DFT results

| Formula | Space group | Functional | Remark | Mixing enthalpy with respect to P4/mmm NaAgSc₂Te₄ and P4/mmm NaAgSc₂Se₄ [meV per atom] |
|---|---|---|---|---|
| NaAgSc₂Te₃Se | P4/mmm, #123 | MS2 | doubtful: it includes the strain energy of another functional's geometry | 8.198 |